Calculated properties

At the SCAN level, monoclinic CuCr₂S₄ in C2/m (remark: not the ground state; doubtful: it includes the strain energy of another functional's geometry) shows a formation energy from the elements of -0.64 eV/atom.
At the SevenNet-0 (machine-learned potential) level, monoclinic Y₆As₅S in C2/m shows a formation energy from the elements of -1.65 eV/atom.
According to PET-OMAD-S (machine-learned potential), cubic TlHgBr₃ in Pm3̄m has a formation energy from the elements of -0.62 eV/atom.
At the PET-OMat-S (machine-learned potential) level, WMoS4 in Cm (remark: doubtful: it includes the strain energy of another functional's geometry) shows a formation energy from the elements of -0.84 eV/atom.
At the DFT (PBEsol) level, orthorhombic Ga₂Sn₄BiAs in Aem2 shows a formation energy from the elements of 0.04 eV/atom.
According to r2SCAN+rVV10, Ba2ZrSnO6 in P4/mmm (remark: doubtful: it includes the strain energy of another functional's geometry) has a formation energy from the elements of -3.13 eV/atom.
According to DFT (PBEsol), monoclinic Ca₄Ir₂Ni₂AlGa in C2 has a formation energy from the elements of -0.45 eV/atom.
At the LAK level, rhombohedral BaSrScBiO₆ in R3 shows a formation energy from the elements of -2.70 eV/atom.
At the PET-OMat-S (machine-learned potential) level, TiTa2Mo in Immm shows a formation energy from the elements of -0.06 eV/atom.
At the DFT (PBEsol) level, tetragonal GdScSi in I4/mmm shows a formation energy from the elements of -0.69 eV/atom.
According to RPA@PBEsol, rhombohedral CoNi in R3̄m (remark: doubtful: it includes the strain energy of another functional's geometry) has a formation energy from the elements of 0.00 eV/atom.
At the DFT (PBEsol) level, Sr2MgSn3 in Cm shows a formation energy from the elements of -0.55 eV/atom.